First-principles data

the orthorhombic MgBeF4(112) surface (space group Cmcm) was studied in r²SCAN+rVV10, where its surface energy equals 0.7 J/m^2.